DFT results

Calculations on wurtzite MgTe (P63mc) with rSCAN yield a computed minimum direct band gap of 3.067 eV. In experiments on it, the band gap is 3.49 eV (β, wurtzite, direct).

Calculations on aluminum thiophosphate (AlPS4) (I222, no. 23) (biaxial ε∥ = +1.6%, (001) plane) with r2SCAN+D3(BJ) yield a maximum distance from S to its first-shell neighbors of 2.260 angstrom and a strain component in the direction normal to (001) of -1.957 %.